Computed values

monoclinic Sc2I3 (scandium iodide) (space group #12) was studied in vdW-DF3-opt2, where its total magnetic moment per atom equals 0.0 μB per atom.

cubic Li-Mg-Pt-Al compound LiMgPtAl (space group #216) was studied in DFT (PBEsol), where its total magnetic moment per atom equals 0.0 μB per atom.